Calculated properties

Crystal	System	Theory	Remark	C_Q (e²qQ/h) of ¹¹⁵In [MHz]
amorphous InGaZnO4 of low density (5.24 g/cm³)	In atom (bonded to 5 O at 2.05 to 2.23 Å), defect-free, quenched sample 8	LAK on r2SCAN geometries	such values missed their lab check, which had only other elements; a learned potential made the glass	240